Task: estimate the r²SCAN result for LaIr2Zn2B (P4/mmm).
Answer: ρλ product along the least favorable axis 36.4 ×10⁻¹⁶ Ω m²

Task: estimate the r²SCAN result for Sn6Mg5Y4 (Cmc2_1, no. 36).
Answer: ρλ product along the least favorable axis 264 ×10⁻¹⁶ Ω m²

Q: What does r²SCAN give for Co5MnHf2B2 (P4/mbm, no. 127)?
A: The ρλ product along the least favorable axis is 40.2 ×10⁻¹⁶ Ω m² and the current spin polarisation P is 46 %.

Task: estimate the r²SCAN result for ZnCu3Ca3 (C2/m, no. 12).
Answer: ρλ product along the least favorable axis 29.2 ×10⁻¹⁶ Ω m²